r2SCAN-D4//ωB97X-D3(BJ) run on gas-phase ion-pair formation e⁻ + Ni(CO)(PMe3) → Ni(CO)⁻ + PMe3⁺ + e⁻ (remark: not checked against measurements) finished: 0 K thermochemical threshold energy = 8.80 eV
CCSD(T)//ωB97X-D3(BJ) run on the gas-phase dissociative electron attachment e⁻ + MnI2 → MnI + I⁻ (remark: not checked against measurements) finished: 0 K thermochemical threshold energy = 0.26 eV